Simulation summary

Crystal; Space group; Case; measured; Functional; Remark; Result
double perovskite Ba2MgTeO6; -; Sc atom occupying a Ba lattice site (ScBa), 1 in 8; -; SevenNet-l3i5+D3(BJ) (machine-learned potential); -; substitution energy 0.88 eV
Ti5GeSi2; Fmmm; neutral Ti vacancy (VTi) (11-fold site), 32-atom cell, from the pure elements; -; r2SCAN+SOC; doubtful: it includes the strain energy of another functional's geometry; formation energy 2.86 eV
TiGe; Cmcm; (001) surface, 12.8 Å film; -; GGA-PBEsol; -; surface energy 1.67 J m-2
BiGaO3; Pmc21; -; -; HSE; -; computed lowest direct bandgap 3.919 eV
Ni2Sn3; R-3c; (0001) facet, 10.9 Å film; -; DFT-LDA; -; work function φ 4.25 eV
CaSc2Zn9; C2/m; neutral Zn vacancy (VZn) (site 1 of 4), 36-atom cell; -; GGA-PBEsol; -; density of states within about 0.4 eV of the Fermi energy 0.627 states/eV per atom
Fe3Al; Fm-3m; Hg substituting for Al, 1 in 8; -; GGA-PBEsol; -; substitution energy 2.48 eV
MgPdCuO4; Imma; -; -; vdW-DF; doubtful: the run may have ended in a false, metastable or unconverged electronic or spin state; computed HOMO-LUMO energy gap ΔEHL 0.000 eV
KHgTlTe; F-43m; (110) facet, 5.7 Å film; -; GW (G0W0@r2SCAN); doubtful: the cells may differ in a second way, such as a distortion that only some of them made, so their differences needn't come from the stated change; computed energy band gap 2.66 eV
NiZnAl4; I4_1/amd; (110) facet, 4.1 Å film; -; DFT-LDA; doubtful: it includes the strain energy of another functional's geometry; surface energy 1.46 J m-2
ordered PbCdS1.5Te0.5; Cm; (010) facet, 6.1 Å film; -; GAM; doubtful: the cells may differ in a second way, such as a distortion that only some of them made, so their differences needn't come from the stated change; computed energy band gap 1.89 eV
HgIn4As4Se; R3m; (11-20) facet, 8.6 Å film; -; HSE; -; computed energy band gap 1.51 eV
Ti5In2Sn; I4/mmm; neutral In-on-Ti antisite (InTi) (next to 4 Sn and 8 Ti), 40-atom cell, from the pure elements; -; r2SCAN+rVV10; -; formation energy 0.24 eV
Mg2SiO4; P-3m1; Sn substituting for Si, 12.5% Sn; undoped Mg2SiO4 (forsterite, Pnma): band gap = 8.7 eV (300 K, normal-incidence specular reflectance); r2SCAN+D3(BJ); -; "computed widest DOS gap near the Fermi level EF 4.646 eV; computed HOMO-LUMO energy gap ΔEHL 4.646 eV"
CdMn2Br6; C2/m; ultrathin sheet, 1 layer; -; r2SCAN+rVV10; -; "average nearest-neighbor distance 2.700 Å; thickness excluding van der Waals radii 3.136 Å; lattice parameter a 3.888 Å; unit-cell parameter b 20.24 Å"
TaSn3Se8; P-3m1; neutral Se-on-Sn antisite (SeSn) (site 2 of 2), 36-atom cell; -; r²SCAN; -; density of states within about 0.4 eV of the Fermi energy 0.214 states/eV per atom